{"formula": "Ru3GaAl2", "sg": "Cmmm", "case": "neutral gallium-site vacancy, 24-site supercell", "xc": "PBEsol", "DOS within ~0.4 eV of E_F [states/eV per atom]": 0.934}
{"formula": "AgCu3", "sg": "P4/mmm", "xc": "r2SCAN", "DOS within ~0.4 eV of E_F [states/eV per atom]": 0.283}
{"formula": "(001)-oriented LaPdGe2 surface", "sg": "Cmcm", "case": "slab thickness = 8.8 Å", "xc": "HSE06", "work function Φ [eV]": 3.85}
{"formula": "GaAlBSb3", "sg": "Imm2", "xc": "PBEsol", "cell volume per atom [A^3/atom]": 24.9}
{"formula": "CrMn2Si", "sg": "Fm-3m", "case": "cadmium incorporated on the manganese sublattice, substituted fraction x = 1/16", "xc": "r2SCAN", "substitutional energy [eV]": 3.67}
{"formula": "Na2Cu3Ge4O12", "sg": "P-1", "case": "silicon incorporated on the germanium sublattice (5-fold site), substituted fraction x = 1/8", "xc": "PBEsol", "remark": "not the ground state", "total spin magnetic moment of the cell [Bohr magnetons]": 6, "largest atomic spin magnetic moment [Bohr magnetons]": 0.617}
{"formula": "TiPd", "sg": "P4/mmm", "case": "cobalt incorporated on the palladium sublattice, substituted fraction x = 1/16", "xc": "r2SCAN", "DOS within ~0.4 eV of E_F [states/eV per atom]": 1.139}
{"formula": "(101)-oriented Pt2Ag3 surface", "sg": "I4/mmm", "case": "slab thickness = 11.0 Å", "xc": "r2SCAN", "DOS within ~0.2 eV of E_F [states/eV per atom]": 0.446}
{"formula": "NbSn3S7Se", "sg": "P3m1", "case": "gallium incorporated on the tin sublattice (site 3 of 3), substituted fraction x = 1/9", "xc": "LDA", "DOS within ~0.4 eV of E_F [states/eV per atom]": 0.394}
{"formula": "TiMnIrGe", "sg": "F-43m", "xc": "PET-OMat-S (machine-learned potential)", "compression modulus [GPa]": 210}
{"formula": "Mn5Al8", "sg": "R3m", "case": "zinc incorporated on the aluminum sublattice (next to 8 Al and 3 Mn), substituted fraction x = 1/16", "xc": "optPBE-vdW", "DOS within ~0.4 eV of E_F [states/eV per atom]": 0.679, "DOS spin polarization near E_F [%]": -12.46, "total spin magnetic moment of the cell [Bohr magnetons]": 3.674, "largest atomic spin magnetic moment [Bohr magnetons]": 1.552}
{"formula": "HfTiTa2Cr2", "sg": "C2/m", "xc": "HSE06", "DOS within ~0.4 eV of E_F [states/eV per atom]": 0.622, "mixing energy relative to TiTaCr and HfTaCr in the Imma structure [meV/atom]": 19.75}